Simulation summary

According to r²SCAN + a Boltzmann size-effect model, Ta2Be (I4/mcm) (no grain boundaries, completely diffuse surface scattering, orientation average) (remark: not checked against measurements; its bulk resistivity comes from a calculation that missed its lab check) has a thin-film resistivity at 295 K (5 nm thick) of 44.1 μΩ cm, a thin-film resistivity at 295 K (10 nm thick) of 37.6 μΩ cm, a thin-film resistivity at 295 K (20 nm thick) of 34.4 μΩ cm and a thin-film resistivity at 295 K (50 nm thick) of 32.7 μΩ cm. At the HSE06-D3(BJ)//r²SCAN+rVV10 level, (dimethylamino)trimethylsilane adsorbed on Si(100)-2×1:H, with a single H on every dimer atom (in-plane cell area 1.18 nm²) (remark: not checked against measurements) shows a molecular adsorption energy (negative if bound) of -0.55 eV. At the r²SCAN+rVV10 level, the reaction O-[C4H12NSi]* + MoCl5 → O-MoCl4* + [C4H12NSi]Cl at a full inhibitor layer of bis(dimethylamino)dimethylsilane (bound by SiMe2(NMe2)2 + H* → SiC4H12N* + C2H7N; 3.1 per nm²), less one molecule per cell, on a-Ta2O5 slab with 4.7 surface OH per nm² (in-plane cell area 1.27 nm²) (remark: an unconfirmed saddle; one patch of a glass that a learned potential made; other bonds change too; the slab has a lower form) shows a Bader charge of the reacting O atom at the transition state of -0.97 e, a Bader charge of the reacting Si atom at the transition state of 2.94 e, a Bader charge of the reacting Mo atom at the transition state of 2.23 e and a Bader charge of the reacting Cl atom at the transition state of -0.62 e. At the HSE06 on r²SCAN geometries level, an O atom (bonded to 1 In and 2 Ga; 3.03 Å from the defect) at interstitial H (charge -1; as H on metal; nearest metals Ga at 1.6 Å, Ga at 2.1 Å, Zn at 2.9 Å, Ga at 3.2 Å and Ga at 3.2 Å) in amorphous multicomponent oxide with In, Ga and Zn cations in a mole ratio of 2:1:2 (remark: such values missed their lab check; a learned potential made the glass; usually not the lowest form at this charge; the sign means little, as η is near 1) shows a quadrupole coupling C_Q of ¹⁷O of 5.08 MHz. At the LAK on r²SCAN geometries level, a Zn atom (neighbours O at 1.91, 1.93, 1.94 and 2.03 Å; H at 1.76 Å; nearest metal Zn at 2.98 Å; 1.76 Å from the defect) at interstitial H (charge 0; as H on metal; nearest metals Zn at 1.8 Å, Zn at 1.8 Å, Zn at 2.1 Å, Zn at 2.4 Å and Ga at 3.0 Å) in amorphous multicomponent oxide with In, Ga and Zn cations in a mole ratio of 1:3:6 (remark: a learned potential made the glass; the structure isn't a minimum in HSE06; this form is never the stable one in HSE06) shows a net s spin on the atom (in its PAW sphere) of -0.010 electrons, a net p spin on the atom (in its PAW sphere) of -0.011 electrons and a net d spin on the atom (in its PAW sphere) of 0.104 electrons. At the B2GP-PLYP-D3(BJ)//ωB97X-D3(BJ) level, the dipolar dissociation (DD) channel e⁻ + NbO2Br → Br⁻ + [NbO2]⁺ + e⁻ (gas phase) (remark: not checked against measurements) shows a thermochemical threshold energy at 0 K of 8.60 eV. According to r2SCAN meta-GGA, heavily bismuth-doped SnO2 (P42/mnm) with 2.08% tin-site substitution (5.7×10²⁰ cm⁻³) (periodic array of neutral dopants, at the undoped r2SCAN lattice, site symmetry mmm) (remark: not checked against measurements) has a mean nearest-neighbor distance of Bi of 2.175 Å, a shortest nearest-neighbor distance of Bi of 2.154 Å, a longest nearest-neighbor distance of Bi of 2.185 Å, a displacement of Bi from the lattice site of 0.00 Å, a magnetic moment per dopant of 0.93 μB and a mean nearest-neighbor distance of the replaced atom in the undoped host of 2.064 Å. According to DD-PBE0 on HSE06 geometries, a substitutional Ag impurity at the Ga site in InGaZnO4 (P2/m) (Ga and Zn ordered in rows, charge +1, spin 1/2, about Cs symmetry, nucleus: O with 1 Ga at 1.86 Å, 1 Ag at 2.00 Å and 1 Zn at 2.02 Å, 3.48 Å from the atom with the most spin, mean of 2 alike) (remark: the sign means little, as η is near 1) has a quadrupole coupling eQVzz/h of ¹⁷O of 6.92 MHz.